First-principles data

ScBO [No. 164] by r2SCAN+rVV10 → heat of formation -2.15 eV atom⁻¹
Sr2AlSi2O6N [P-421m] by an estimate of Ce³⁺'s light (r2SCAN+U ΔSCF and a learned potential's force constants) → estimated Ce³⁺ Stokes shift 0.12 eV, estimated FWHM of each of the two Ce³⁺ emission bands at room temperature 146 meV
Ca3MgCdSb2Te2 [No. 160], point defect Vac_Te^0, Te-rich by r2SCAN+rVV10 → defect formation energy 4.64 eV
chalcopyrite Ga0.5Al0.5As [No. 122] by HSE → calculated minimum direct band gap 2.07 eV, calculated Eg (with SOC) 1.95 eV
MgBe3Te4 [I-42m], interstitial H by r2SCAN+rVV10, against HSE06's band edges → position of the defect's donor level below E_CBM 1.86 eV, acceptor level above the VBM 0.88 eV, distance of the deepest charge transition level from the closer band edge 0.88 eV, ΔE_form(H_i, q = +1) at the VBM 1.20 eV
NbMo2Ga2B4 [No. 71] by r²SCAN → average volume per atom 10.8 Å3/atom
LiMg2AlTe4 [No. 82], point defect H_i by r²SCAN → binding energy Eb of one inserted H atom -1.62 eV, lattice volume expansion due to a single hydrogen interstitial 17.8 Å3, net cell magnetic moment change ΔM for one added H atom 1 μB
AgZn6AlTe2S6 [Pmn21] by HSE → calculated Eg (with SOC) 2.76 eV
GaSn2Bi [No. 122], face: (0 0 1) by r2SCAN+rVV10, with faces that a learned potential relaxed and DFT didn't → E_form of a 5 nm particle from MLFF-relaxed slabs not re-relaxed in DFT 0.206 eV atom⁻¹
K2Pt2Zn3C6 [No. 164] by r2SCAN+rVV10 → shear modulus μ 39 GPa, elastic modulus (E) 101 GPa
Hf19Os25Ga11 [No. 79], isolated Cu solute atom by r²SCAN → Cu solution enthalpy 1.21 eV, enthalpy of dissolution per Cu atom at saturation 1.21 eV
Zr5Zn4 [No. 229] by r²SCAN → mass density 6.98 g/cc, formation energy ΔEcp relative to the most competing phases 55 meV per atom, cohesive energy of the solid 4.05 eV atom⁻¹, density of states at the Fermi energy 0.77 per eV per atom
Ru2ZrGe [No. 225] by r2SCAN+rVV10 → mass density 10.06 g/cc, formation energy ΔEcp relative to the most competing phases -19 meV per atom, cohesive energy of the solid 6.51 eV atom⁻¹
SrB2O4 [Pbcn] by r²SCAN → calculated band gap 5.64 eV
Ca2(CN2)F2 [P-3m1], (0001) surface by r2SCAN+rVV10 → semilocal ionization energy 5.76 eV, electron affinity at the semilocal level 1.30 eV
Cd2ZnGaSbTe3 [Pmn21] by r2SCAN+rVV10 → net spin moment 0.00 μ_B/atom
CdBe4Te5 [No. 36] by r2SCAN+rVV10 → heat of formation -0.44 eV atom⁻¹
Sr2TiGeO6 [No. 123], (001) surface plane, another cut by r²SCAN → surface energy 1.37 J/m²
Mg4ZrN4 [No. 2] by r²SCAN → average volume per atom 12.8 Å3/atom
CsLu2Zr2N5 [No. 166] by r²SCAN → average volume per atom 14.7 Å3/atom
HfZr4Ge3 [No. 140] by r²SCAN → electron mean free path–resistivity product λρ_0 27.0 10⁻¹⁶ Ω m², best-axis resistivity scaling figure of merit ρ0 × λ 16.0 10⁻¹⁶ Ω m², resistivity scaling figure of merit ρ0 × λ (worst axis) 41.4 10⁻¹⁶ Ω m², current spin polarization P (majority minus minority) 0.00 %
Zr6AuSn2 [No. 189] by GGA-PBEsol → average volume per atom 21.8 Å3/atom
Mn11RhSe12 [No. 12] by r2SCANh → calculated band gap 1.04 eV
W3IrB3 [Cmcm], (130) surface by r²SCAN → electron work function 4.88 eV